In (110)/MgTiO3 (01-12), fit 3; r2SCAN+rVV10 (remark: this method failed a lab check: work of separation); work of separation W_sep 0.547 J/m^2
Cu (111) on top of ThO2 (111); r2SCAN+rVV10 with HSE06 band edges (remark: this method failed a lab check: a barrier's change between two metals on one substrate); electron barrier height 2.36 eV; hole barrier height 3.67 eV
CdZnTe2 (100) [zincblende (110)] on top of hexagonal BN (0001); r2SCAN+rVV10 with HSE06 band edges; VBO (CdZnTe2 relative to BN) 1.52 eV; CBO (CdZnTe2 relative to BN) -2.46 eV
Fm-3m MgO(100) on Pnma SnS(100); r2SCAN+rVV10; work of separation W_sep 0.441 J/m^2; minimum interfacial distance 3.04 angstrom; interface dipole -0.255 eV